compound; symmetry; system; method; specific surface energy [J m-2]
ZnInGaO4; #63; (112) facet; DFT-r2SCAN; 1.11